First-principles data

- monoclinic CaO6Sr3Y2 (Cm): HSE06 hybrid DFT V/N 15.2 A^3/atom
- hexagonal Cu3Zr(0001) slab (P6_3/mmc), 8.4 Å thin film: WC (remark: doubtful: it includes the strain energy of another functional's geometry) E_surf 2.12 J/m^2
- Y2C (Fd-3m), (001) surface, 5.1 Å film: r2SCAN+SOC DOS near E_F (about ±0.2 eV) 0.637 states/eV per atom
- tetragonal Al5N6Sc (P-4m2), neutral H at an interstitial site, 48-atom simulation cell: HSE06 hybrid DFT computed largest energy gap near the Fermi level 3.258 eV, computed HOMO-LUMO energy gap ΔE_HL 0.000 eV
- La5PtZn4 (P4/mmm), (101) surface, 14.5 Å film: r2SCAN meta-GGA DOS near E_F (about ±0.2 eV) 0.965 states/eV per atom
- cubic antiperovskite OSnSr3, P substitutional on O, 1 in every 7 substituted: HSE06 hybrid DFT computed HOMO-LUMO energy gap ΔE_HL 0.000 eV
- orthorhombic CGeSi8 (Imm2), P substitutional on Si (site 5 of 8), 1 in every 40 substituted: r2SCAN meta-GGA ΔE_sub -0.03 eV
- monoclinic Cd10S2Se5Te3 (Pm): Stillinger-Weber (force field) transverse elastic wave velocity in the polycrystal 2.220 km/s, θ_D from elastic constants 239.8 K
- Nb2Cr (I4/mmm), neutral Nb-on-Cr antisite, 27-atom cell, Cr-rich: HSE06 hybrid DFT (remark: doubtful: it includes the strain energy of another functional's geometry) formation enthalpy -1.04 eV
- InAl2PSb2 (P3m1), (11-20) surface, 8.5 Å film: HISS (remark: doubtful: this k-mesh is coarse for a metal) electron affinity 3.90 eV
- tetragonal MgS2Zn (P-4m2), As substitutional on S, 1 in every 16 substituted: r2SCANh computed largest energy gap near the Fermi level 1.702 eV, computed HOMO-LUMO energy gap ΔE_HL 1.442 eV, net spin magnetization integrated over the cell 1 μB, maximum site-projected spin moment 0.391 μB
- orthorhombic Ag8Ba3 (Immm), Pd substitutional on Ag (site 1 of 4), 1 in every 24 substituted: optPBE-vdW DOS near E_F (about ±0.4 eV) 0.394 states/eV per atom